Calculated properties

r2SCAN+rVV10 gives Sc-doped, O-deficient tetragonal ZrO$_2$ (P42/nmc) with Sc on 6.25% of cation sites and compensating vacancies on 1.56% of O sites (polar-phase (001) in-plane lattice, ε$_∥$ = 0%, this phase in its lowest-energy epitaxial orientation, single quasirandom Zr$_{30}$Sc$_2$O$_{63}$ supercell) a mean Born effective charge of Sc of 3.97 e, a mean Born effective charge of Zr of 5.40 e and a mean Born effective charge of O of -2.70 e.